* Y2Ir2Zn (space group Immm): SevenNet-0 (machine-learned potential) volume 20.4 Å3/atom
* Zr4Co4NiPd (space group Pmmm), 1 + 1 superlattice: r²SCAN density of states within about 0.4 eV of the Fermi energy 0.973 states/eV per atom
* Hf₂AuIn (space group I4/mmm): PET-OMat-S (machine-learned potential) ΔHf -0.29 eV per atom
* Mg₂LiY (space group P4/mmm), (1,1) superlattice: PBEsol B0 33 GPa
* PbTe (space group P63/mmc): M06-SX theoretical band gap 0.51 eV [experimental value: PbTe (rock salt, Fm-3m): band gap 0.31 eV (300 K)]
* Zr₂Ta₂FeCo (space group P42₁2), (1,1) superlattice: r²SCAN theoretical band gap 0.00 eV
* Sc2Se3, sheet, two layers, turned 180°, Se over a deeper Se: r²SCAN electron affinity (EA) 4.85 eV
* TaVSi4 (space group P4/mmm), 1 + 1 superlattice: BLYP density of states within about 0.4 eV of the Fermi energy 0.360 states/eV per atom
* Rh₂PtTi₄ (space group R-3m): r²SCAN-L (remark: doubtful: it includes the strain energy of another functional's geometry) ΔHf -0.58 eV per atom
* Sr₂AuBi (space group Fm-3m): LDA (remark: doubtful: it includes the strain energy of another functional's geometry) ΔHf -0.86 eV per atom
* MgAgAs-type YbPdSb: PBEsol density of states within about 0.4 eV of the Fermi energy 5.486 states/eV per atom, arithmetic mean of the Voigt and Reuss shear moduli 35.53 GPa, VRH Young's modulus 93.65 GPa, elastic stiffness c11 135.0 GPa, elastic stiffness c12 60.98 GPa, elastic stiffness c44 34.58 GPa
* NbWIr₆ (space group P-3m1), (2,2) superlattice: PBEsol density of states within about 0.4 eV of the Fermi energy 0.477 states/eV per atom